| Compound | Space group | System | Method | Remark | Result |
|---|---|---|---|---|---|
| cubic PbHfO3 | Pm-3m | started as Pmmm | SevenNet-0 (machine-learned potential) | - | ΔEf -2.58 eV per atom |
| S₂Se₂SnTi | - | 2D slab | DFT (r2SCAN) | doubtful | E_vac − EF 6.23 eV |
| Ge₃Sb₂Se₃Te₃ | #12 | - | optB88-vdW | - | volume 28.9 Å3/atom |
| NaTl | #65 | - | PBE+D3 | - | average DOS within approximately ±0.4 eV of the Fermi level 0.504 states/eV per atom |
| C₃CrSi₃Ta₅ | #8 | - | DFT (PBE) | - | average DOS within approximately ±0.4 eV of the Fermi level 0.426 states/eV per atom |
| Ba₃O₁₂Sn₄Sr | #25 | uniaxial strain ε = +1.2% along [100] | MACE-MPA-0 (machine-learned potential) | - | energy relative to the unstrained structure 1.300 meV per atom; uniaxial stress (tension positive) 2.395 GPa |
| RhCu | Cmmm | at 3 GPa | DFT (PBEsol) | - | average DOS within approximately ±0.2 eV of the Fermi level 1.247 states/eV per atom; average band velocity magnitude at EF 3.503 10⁵ m/s |
| Ga₂NiZn | #164 | - | optB86b-vdW | - | electronic DOS g(EF) 0.519 states/eV per atom; average band velocity magnitude at EF 7.778 10⁵ m/s |